First-principles data

Calculations on BaCoRuO5 (space group P42/mmc) with DFT-r2SCAN yield a volume of 15.1 Å³/atom.